According to HSE06, a (100) slab of LaPdZnGe2 (lanthanum palladium zinc germanide) [#119] (d_slab = 8.4 Å) has a density of states within about 0.2 eV of the Fermi level of 0.377 states/eV per atom.